First-principles data

[r2SCAN] tetragonal AgGa3Cr8Se16 (P-4m2): 4d-projected electron count per Ag site in the occupied bands = 9.8, band center ε_4d − EF of occupied Ag states = -4.44 eV, 4s-projected electron count per Ga site in the occupied bands = 1.1, band center ε_4s − EF of occupied Ga states = -8.07 eV, 4p-projected electron count per Ga site in the occupied bands = 1.6, 3d-projected electron count per Cr site in the occupied bands = 4.7
[r2SCAN] Ba2ZnOsO6 (Fm-3m): 5p-projected electron count per Ba site in the occupied bands = 5.9, band center ε_5p − EF of occupied Ba states = -11.63 eV, 3d-projected electron count per Zn site in the occupied bands = 9.9, band center ε_3d − EF of occupied Zn states = -5.87 eV, 5d-projected electron count per Os site in the occupied bands = 5.1, band center ε_5d − EF of occupied Os states = -5.29 eV
[r2SCAN] trigonal CaAl2Ge2O8 (P-3): 2p-projected electron count per O site in the occupied bands = 5.2, occupied O 2p band centre relative to the VBM = -2.22 eV
[r2SCAN] Ag6Te2Se (C2/m): 4p-projected electron count per Se site in the occupied bands = 4.9, band center ε_4p − EF of occupied Se states = -3.43 eV
[r2SCAN] α-YSF (P4/nmm): 4d-projected electron count per Y site in the occupied bands = 1.5, occupied Y 4d band centre relative to the VBM = -3.83 eV, 3p-projected electron count per S site in the occupied bands = 4.7, occupied S 3p band centre relative to the VBM = -1.81 eV, 2p-projected electron count per F site in the occupied bands = 5.6, occupied F 2p band centre relative to the VBM = -5.82 eV
[r2SCAN] monoclinic YSc2Au6 (C2/m): 4d-projected electron count per Y site in the occupied bands = 2.3, band center ε_4d − EF of occupied Y states = -3.29 eV, 3d-projected electron count per Sc site in the occupied bands = 1.9, band center ε_3d − EF of occupied Sc states = -2.48 eV, 5d-projected electron count per Au site in the occupied bands = 9.6, band center ε_5d − EF of occupied Au states = -4.91 eV
[r2SCAN+rVV10] monoclinic KAuCl4 (P2_1/c): 3p-projected electron count per K site in the occupied bands = 6.0, occupied K 3p band centre relative to the VBM = -11.46 eV, 5d-projected electron count per Au site in the occupied bands = 9.0, occupied Au 5d band centre relative to the VBM = -3.66 eV, 3p-projected electron count per Cl site in the occupied bands = 5.4, occupied Cl 3p band centre relative to the VBM = -1.73 eV
[r2SCAN] monoclinic Na2InTiS4 (P2/m): 5s-projected electron count per In site in the occupied bands = 0.9, occupied In 5s band centre relative to the VBM = -7.12 eV, 5p-projected electron count per In site in the occupied bands = 1.6, 3d-projected electron count per Ti site in the occupied bands = 2.5, occupied Ti 3d band centre relative to the VBM = -2.60 eV, 3p-projected electron count per S site in the occupied bands = 4.9
[r2SCAN] cubic CaScZnGa (F-43m): 4p-projected electron count per Ga site in the occupied bands = 3.2, band center ε_4p − EF of occupied Ga states = -1.82 eV
[r2SCAN+rVV10] weissbergite (TlSbS2): 3p-projected electron count per S site in the occupied bands = 4.6, occupied S 3p band centre relative to the VBM = -2.39 eV
[r2SCAN] orthorhombic Sr2CuAl (Amm2): 3d-projected electron count per Cu site in the occupied bands = 9.8, band center ε_3d − EF of occupied Cu states = -2.98 eV, 3p-projected electron count per Al site in the occupied bands = 3.3, band center ε_3p − EF of occupied Al states = -1.46 eV
[r2SCAN+rVV10] rhombohedral TlCeSe2 (R-3m): 4p-projected electron count per Se site in the occupied bands = 4.6, occupied Se 4p band centre relative to the VBM = -2.73 eV
[r2SCAN+U] monoclinic Ti7Cl16 (P2_1/c): 3d-projected electron count per Ti site in the occupied bands = 2.6, occupied Ti 3d band centre relative to the VBM = -2.12 eV, 3p-projected electron count per Cl site in the occupied bands = 5.5, occupied Cl 3p band centre relative to the VBM = -4.52 eV
[r2SCAN+U] monoclinic CsPbPuCl6 (C2): 5f-projected electron count per Pu site in the occupied bands = 5.2, occupied Pu 5f band centre relative to the VBM = -0.54 eV, 3p-projected electron count per Cl site in the occupied bands = 5.5, occupied Cl 3p band centre relative to the VBM = -2.67 eV
[r2SCAN] orthorhombic YCuSnSeS2 (Cmcm): 4p-projected electron count per Se site in the occupied bands = 4.7, occupied Se 4p band centre relative to the VBM = -2.94 eV, 3p-projected electron count per S site in the occupied bands = 4.7, occupied S 3p band centre relative to the VBM = -3.05 eV
[r2SCAN] cubic Sc4Ir7Ga6 (Im-3m): 3d-projected electron count per Sc site in the occupied bands = 1.8, band center ε_3d − EF of occupied Sc states = -2.51 eV, 5d-projected electron count per Ir site in the occupied bands = 8.0, band center ε_5d − EF of occupied Ir states = -2.74 eV, 4s-projected electron count per Ga site in the occupied bands = 1.2, band center ε_4s − EF of occupied Ga states = -6.89 eV
[r2SCAN] monoclinic K2BaCd2O4 (C2/m): 2p-projected electron count per O site in the occupied bands = 5.3, occupied O 2p band centre relative to the VBM = -1.14 eV
[r2SCAN] orthorhombic FeCoRhIr (Pmmm): 5d-projected electron count per Ir site in the occupied bands = 8.1, band center ε_5d − EF of occupied Ir states = -3.19 eV
[r2SCAN] cubic Co7Pd (Fm-3m): 4d-projected electron count per Pd site in the occupied bands = 9.3, band center ε_4d − EF of occupied Pd states = -4.25 eV, 3d-projected electron count per Co site in the occupied bands = 7.7, band center ε_3d − EF of occupied Co states = -2.93 eV
[r2SCAN] monoclinic Na3Sc2SbS6 (C2/m): 3d-projected electron count per Sc site in the occupied bands = 1.6, 5s-projected electron count per Sb site in the occupied bands = 1.9, occupied Sb 5s band centre relative to the VBM = -7.71 eV, 5p-projected electron count per Sb site in the occupied bands = 2.2, 3p-projected electron count per S site in the occupied bands = 4.9, occupied S 3p band centre relative to the VBM = -2.54 eV
[r2SCAN] orthorhombic Sc6Ag5 (Immm): 3d-projected electron count per Sc site in the occupied bands = 1.8, band center ε_3d − EF of occupied Sc states = -1.58 eV, 4d-projected electron count per Ag site in the occupied bands = 9.7, band center ε_4d − EF of occupied Ag states = -5.47 eV
[r2SCAN+rVV10] rhombohedral LaGaTe2 (R-3m): 5d-projected electron count per La site in the occupied bands = 1.9, 4f-projected electron count per La site in the occupied bands = 0.2, occupied La 4f band centre relative to the VBM = -1.92 eV, 4s-projected electron count per Ga site in the occupied bands = 1.9, occupied Ga 4s band centre relative to the VBM = -4.27 eV, 4p-projected electron count per Ga site in the occupied bands = 1.2
[r2SCAN] monoclinic Sc4Ta2Ga3C3 (C2/c): 3d-projected electron count per Sc site in the occupied bands = 1.8, band center ε_3d − EF of occupied Sc states = -2.24 eV, 5d-projected electron count per Ta site in the occupied bands = 3.8, 4s-projected electron count per Ga site in the occupied bands = 1.2, band center ε_4s − EF of occupied Ga states = -6.01 eV, 4p-projected electron count per Ga site in the occupied bands = 2.3
[r2SCAN] trigonal CaRhAsO6 (P-31c): 4d-projected electron count per Rh site in the occupied bands = 6.7, band center ε_4d − EF of occupied Rh states = -4.17 eV, 4s-projected electron count per As site in the occupied bands = 0.7, band center ε_4s − EF of occupied As states = -9.83 eV, 4p-projected electron count per As site in the occupied bands = 1.1, band center ε_4p − EF of occupied As states = -6.21 eV